Simulation summary

As2Mg2Sr(10-11) surface [P-3m1, trigonal], 6.8 Å film
functional: PET-OMAD-S (machine-learned potential)
surface formation energy: 0.51 J m⁻²

Rh3Pd [I4/mmm], (100) surface, 7.6 Å film
functional: r2SCAN+rVV10
work function φ: 5.22 eV

AgCaNi4 [I-4m2, tetragonal]
functional: PBEsol+DMFT
largest local d moment surviving at long times in the paramagnet: 0.239 μB
highest instantaneous on-site magnetic moment of the d electrons: 0.989 μB
effective mass enhancement: 2.077

MnCo3 [R-3m], (0001) surface, 15.8 Å film
functional: DFT-HSE06
remark: doubtful: the result may owe much to the strain of another method's geometry
magnetization M: 2.32 Bohr magnetons per atom

MnPdGa2 [P4/mmm]
functional: PET-OMat-S (machine-learned potential)
shear modulus (VRH average): 41.90 GPa
Young's modulus (Voigt–Reuss–Hill average): 113.2 GPa
second-order elastic constant C11: 191.6 GPa
second-order elastic constant C12: 62.81 GPa
second-order elastic constant C13: 119.2 GPa
second-order elastic constant C33: 159.3 GPa

S6Se2Sn3Ti [P-3m1, trigonal], neutral native S interstitial, 36-atom cell, from the pure elements
functional: r2SCAN-L
remark: doubtful: it includes the strain energy of another functional's geometry
formation enthalpy: 1.67 eV

S2SeTeW2 [P3m1, trigonal], I on the Te site (site 2 of 2), 1 in 6
functional: rVV10
remark: doubtful
net μ_spin per cell: 0.123 μB
largest local magnetic moment (spin contribution): 0.018 μB

Al3GaSb4 [Amm2, orthorhombic], neutral Sb vacancy (next to 2 Al and 2 Ga), 32-atom cell, from the pure elements
functional: PET-OMAD-S (machine-learned potential)
formation enthalpy: 2.99 eV

BaMgAsF [P4/nmm], (100) surface, 6.5 Å film
functional: DFT-PBEsol
electron affinity (EA): 2.73 eV

NbPd2Zr3 [P4/mmm, tetragonal]
functional: DFT-PBEsol
compression modulus: 143 GPa

Cu5Pd3Sn3 [Cm]
functional: PET-OMat-S (machine-learned potential)
formation energy per atom: -0.21 eV/atom

Co3Hg2ZnZr3 [Amm2, orthorhombic]
functional: DFT-HSE06
remark: doubtful
volume: 17.6 Å³ per atom

Ca5GeZn4(110) surface [P4/mmm, tetragonal], 5.1 Å film
functional: DFT-r2SCAN
work function φ: 2.70 eV

PdNi2P [Cmcm]
functional: PET-OMat-S (machine-learned potential)
formation energy per atom: -0.49 eV/atom

Pt2Se10Ta2Zr [P3m1, trigonal], neutral Pt vacancy (site 1 of 2), 45-atom cell, from the pure elements
functional: HSE06+D3(BJ)
remark: doubtful: it includes the strain energy of another functional's geometry
formation enthalpy: 3.78 eV

Cu3Au-type MgPt3(111) surface, 9.0 Å film
functional: r2SCAN+SOC
surface formation energy: 1.63 J m⁻²

spinel magnesium orthosilicate, Lu on the Mg site, 1 in 8
functional: DFT-HSE06
remark: doubtful: differences from other cells or methods may come from unequal k-meshes, smearings or other settings
largest local magnetic moment (spin contribution): 0.187 μB

CMn2SiZr [Cmcm, orthorhombic], Fe on the Mn site, 1 in 12
functional: DFT-r2SCAN
density of states within about 0.4 eV of the Fermi energy: 0.517 states/eV per atom
spin polarization P close to the Fermi level: -5.34 %
net μ_spin per cell: 15.91 μB
largest local magnetic moment (spin contribution): 1.647 μB

FeLa2O6Sn [R-3, rhombohedral], Y on the La site, 1 in 6
functional: DFT-r2SCAN
remark: not the ground state
lattice parameter a: 5.778 Å
unit-cell parameter c: 13.49 Å
⟨dNN⟩ (dopant site, 3-fold coordination): 2.261 Å
relative change in volume per atom: -0.527 %

AlAs2Ga [P3m1, trigonal], neutral Al vacancy (site 2 of 3), 36-atom cell
functional: DFT-PBEsol
remark: doubtful
calculated largest energy gap near the Fermi level: 0.359 eV

ScInO3 [R3]
functional: DFT-HSE06
calculated largest energy gap near the Fermi level: 4.668 eV
calculated energy gap between occupied and unoccupied states: 4.668 eV

AsS6Sb3 [P2_1/m, monoclinic], Br on the S site (site 3 of 6), 1 in 24
functional: HSE06+D3(BJ)
remark: doubtful: it includes the strain energy of another functional's geometry
ΔE_sub: -0.06 eV

orthorhombic CsO4I [Pnma], (001) surface, 14.4 Å film
functional: DFT-HSE06
average nearest-neighbor distance ⟨dNN⟩: 1.990 Å
slab thickness between the outermost nuclei: 12.47 Å
shortest nearest-neighbor distance: 1.762 Å

wurtzite CdSe [P63mc], (10-10) surface, 14.9 Å film
functional: vdW-DF2
calculated direct gap Eg,dir: 1.047 eV
lab value: bulk CdSe (P63mc): band gap = 1.7 eV (bulk)